SiO2 on the polar faces of 4H-SiC, Si atom (bonded to 2 O at 1.64 Å and 2 C at 1.88 to 1.91 Å; bonded to the added C; 1.2 Å into the amorphous SiO2 from the interface at the C face (000-1) of 4H-SiC) at interstitial C (charge 0; 2.2 Å into the amorphous SiO2 from the interface at the C face (000-1) of 4H-SiC) in a stack by PBEsol ΔSCF on HSE06 geometries (remark: atoms' shifts narrowly missed their lab check; one small model of the interface; atoms move off their sites; the frozen core made Si's shifts 12% too large in test molecules; includes this model's interface dipole) -> ΔBE(Si 2p) vs. the interior average of defect-free 4H-SiC 1.10 eV, Si 2p core-level shift in the initial-state approximation, relative to the average for atoms inside the 4H-SiC in the absence of the defect 0.51 eV, screening contribution to the Si 2p binding-energy shift, referenced to the average peak position inside the 4H-SiC without the defect 0.59 eV